La2GaSb4 (space group P-4m2) was studied in r2SCAN+rVV10, where its imaginary part of the interband dielectric function at 0.5 eV equals 34, its imaginary part of the interband dielectric function at 0.75 eV equals 18, its imaginary part of the interband dielectric function at 1 eV equals 14, its imaginary part of the interband dielectric function at 1.25 eV equals 12, its imaginary part of the interband dielectric function at 1.5 eV equals 12 and its imaginary part of the interband dielectric function at 2 eV equals 14.